F/Si(100) at a coverage of 13.5 atoms/nm² (starting from the clean p(2×2) buckled-dimer surface), one impact of a neutral 50 eV Ar atom, incident along the normal, on a line that passes 1.99 Å from F 0.9 Å above the top and 1.23 Å from F 0.2 Å below the top, slab at 0 K, at the moment of the greatest force on the projectile by PBEsol on r2SCAN geometries (remark: not checked against measurements; one trajectory, not a mean) => P.E. w.r.t. the resting slab and a non-interacting projectile 8.47 eV
the reactant complex of the gas-phase ligand exchange InH2Cl + BH3 → InH3 + BH2Cl, singlet by r2SCAN-D4//ωB97X-D3(BJ) (remark: not checked against measurements) => ΔH(298 K) relative to separated reactants -127.5 kJ mol⁻¹
InGaZnO₄ in the amorphous phase, O atom (bonded to 1 In, 1 Ga and 1 Zn; 2.53 Å from the defect) at an O vacancy holding one H (charge -1; as H on metal; the missing O was bonded to 1 In and 2 Ga; nearest metals Ga at 1.7 Å, Ga at 1.8 Å, In at 2.4 Å, Zn at 2.8 Å and Zn at 3.2 Å) by DFT-r2SCAN (remark: not checked against measurements; a learned potential made the glass; metals trap two of the electrons, and in HSE06 such forms are almost never as stable as charge +1; without the cell's charged background, about 0.2 eV higher per unit of positive charge; with the core hole its sign may differ) => initial-state contribution to the O 1s binding energy shift from the average over O atoms in the defect-free film -0.65 eV, initial-state oxygen 1s core-electron binding energy minus that of the same atom without the defect 0.08 eV
SiC (P6₃mc, hexagonal), As_Si at the Si core of the vacancy-type Frank partial dislocation, 4H polytype, b = 1/4[0001], line direction ⟨11-20⟩, fault plane (0001), lowest-energy core found, one defect every 12.3 Å along the line by HSE06 on r2SCAN geometries (remark: the same calculation in r2SCAN missed its lab check in Si) => defect–dislocation interaction energy at defect charge q = +1, with attraction counted as positive 0.96 eV
beta-Ga2O3 (C2/m), Tc on Ga's site, charge +1, spin 3/2, on the Ga site with 6 O at a mean 2.00 Å, about Cs symmetry, nucleus: Ga with 6 O at 1.91 to 2.13 Å, 3.14 Å from the atom with the most spin, mean of 2 alike by r2SCAN on HSE06 geometries (remark: the isotropic part lacks core polarization; in a test radical the isotropic part was over 25% off the all-electron value) => isotropic hyperfine parameter a(⁶⁹Ga) 29.7 MHz, ⁶⁹Ga anisotropic hyperfine parameter b (A∥ = a + 2b) 1.06 MHz
IrSi (Pnma, orthorhombic), Mn substitutional on Ir, element-rich limits at μi = μi(pure element) or where a vacancy formation energy reaches zero, other compounds neglected by DFT-r2SCAN (remark: not checked against measurements) => solution energy of Mn under Ir-rich conditions, relative to bulk Mn 0.40 eV, solution energy of Mn under Si-rich conditions, relative to bulk Mn -1.06 eV
adsorbed Al(CH₃)₂Cl₂ → adsorbed Al(CH₃)₂Cl + adsorbed Cl on η2-CuAl(001) with Al/Cu termination, lattice axes labelled so that b < c < a by RPBE//rev-vdW-DF2 (remark: no saddle, as the path falls straight to the products) => peak energy of the proposed reaction pathway with respect to the adsorbed reactant 0.14 eV
3R-MoS2 (R3m), Mn on Mo's site by DD-RSH-CAM (remark: this charge state isn't settled) => nearest-neighbor Mn-S distance (charge state 0) 2.37 Å, off-center displacement of Mn (charge state 0) 0.10 Å, nearest-neighbor Mn-S distance (charge state -1) 2.36 Å, off-center displacement of Mn (charge state -1) 0.10 Å, nearest-neighbor Mn-S distance (charge state -3) 2.34 Å, off-center displacement of Mn (charge state -3) 0.15 Å